DFT results

formula & space group & theory & orientation-averaged linear CTE (100 K) [ppm/°C] & orientation-averaged linear CTE (200 K) [ppm/°C] & orientation-averaged linear CTE (300 K) [ppm/°C] & orientation-averaged linear CTE (400 K) [ppm/°C] & orientation-averaged linear CTE (500 K) [ppm/°C] & orientation-averaged linear CTE (700 K) [ppm/°C] \\
\hline
CdZn$_3$S$_4$ & P$\bar{4}$3m, #215 & DFT (r2SCAN) & 2.2 & 5.7 & 6.9 & 7.3 & 7.6 & 7.8 \\